Rb2PbGeO4 [C2, monoclinic]
functional: r2SCAN
mean distance between the rubidium site and the 4 closest atoms: 2.886 Å